Experimentally, unstrained InN (zincblende, F-43m) has a band gap of 0.61 eV (direct). Within LAK, cubic InN ([110] axis strained by +2%, remaining dimensions unchanged) (remark: doubtful: the gap is so narrow that the bands may be crossed or inverted) is found to have a calculated direct gap E_g,dir of 0.080 eV.
the W-Pt compound WPt₅ (P2/m) was studied in vdW-DF2, where its density of states N(E) averaged over approximately E_F ± 0.4 eV equals 1.025 states/eV per atom.